First-principles data

Task: estimate the r²SCAN result for the (010) face of ScAgF4 (P21/c, #14) (5.2-Å-thick slab).
Answer: computed band gap 3.82 eV

Q: What does PBEsol0 give for Li2Cu6ZrTiTe8 (F-43m)?
A: The computed band gap is 2.56 eV.

Q: What does HSE06 give for the (001) surface of InBr2 (Pnna) (15.5 Å film)?
A: The computed band gap is 3.60 eV.

Task: estimate the HSE06 result for the (11-20) face of CaCuAs (P-6m2, #187) (10.2-Å-thick slab) (remark: doubtful).
Answer: computed band gap 0.36 eV

Task: estimate the HSE06@PBE result for Ge2Sb2Se5 (P-3m1).
Answer: computed band gap 0.45 eV

Task: estimate the HSE06+D3(BJ) result for a freestanding sheet of ordered Hf0.5Ti0.5Te2 (P2/m, #10) (2 layers thick).
Answer: computed band gap 0.00 eV

Task: estimate the HSE06 result for a (001) film of MgRuO4 (about 8 Å thick ({101} on the underlying tetragonal axes), with S for the outermost O) (remark: doubtful).
Answer: computed band gap 0.88 eV

Q: What does PBEsol give for the (110) face of Ru2IrSi3 (P4/mmm, #123) (6.3-Å-thick slab)?
A: The computed band gap is 0.00 eV.

Task: estimate the PBEsol result for K4CdP2 (R-3m, #166).
Answer: computed band gap 0.86 eV

Q: What does PBEsol give for Ni7Cu2 (P-62m, #189)?
A: The computed band gap is 0.00 eV.

Q: What does HSE06 give for the (100) face of VPt7 (I4/mmm, #139) (5.8-Å-thick slab)?
A: The computed band gap is 0.00 eV.

Q: What does HSE03 give for the (10-10) face of ZrRh3Zn2 (P-3m1, #164) (3.8-Å-thick slab)?
A: The computed band gap is 0.00 eV.